Task: estimate the HSE06+D3(BJ) result for a neutral Sn vacancy (site 5 of 5) in Mg3Sn5O8 [Pm] (32-atom cell, from the pure elements) (remark: doubtful: it includes the strain energy of another functional's geometry).
Answer: energy of formation 2.1 eV

Q: What does TM give for a neutral S-on-Mo antisite (next to 4 S and 2 Se) in MoVS2Se2 [Pm] (24-atom cell, from the pure elements) (remark: doubtful: it includes the strain energy of another functional's geometry)?
A: The energy of formation is 5.4 eV.

Task: estimate the LDA result for neutral N in an interstitial position in Al₁₂Mo₂NbTi [I4/mmm] (32-atom cell, from the pure elements) (remark: doubtful: it includes the strain energy of another functional's geometry).
Answer: energy of formation -0.9 eV

Q: What does r²SCAN give for a neutral Li vacancy (site 3 of 3) in NbLi₇O₆ [R3] (28-atom cell, from the pure elements)?
A: The energy of formation is 4.6 eV.

Q: What does r²SCAN+rVV10 give for a neutral S antisite on the W site (next to 6 Te) in ordered WS₀.₅Te₁.₅ [Pmn2₁] (24-atom cell, from the pure elements)?
A: The energy of formation is 2.1 eV.

Task: estimate the GGA-PBEsol result for a neutral Ga antisite on the P site in GaIn₂PSb₂ [P3m1] (24-atom cell, from the pure elements).
Answer: energy of formation 1.3 eV

Task: estimate the MACE-MPA-0 (machine-learned potential) result for neutral Li in an interstitial position in ordered Si₀.₅Ge₀.₅ [P1̄] (32-atom cell, Si-rich).
Answer: energy of formation 0.0 eV

Q: What does r²SCAN+D3(BJ)-ATM give for a neutral O vacancy (next to 2 Ge and 1 Mg) in ordered Mg₂Sn₁.₅Ge₁.₅O₈ [P3m1] (26-atom cell, from the pure elements)?
A: The energy of formation is 4.5 eV.